DFT results

crystal & functional & remark & E$_{th}$ (thermochemical, 0 K) [eV] \\
\hline
gas-phase ion-pair dissociation e⁻ + SiHFBrI → SiHBrI⁺ + F⁻ + e⁻ & r2SCAN-D4//ωB97X-D3(BJ) & not checked against measurements & 10.56 \\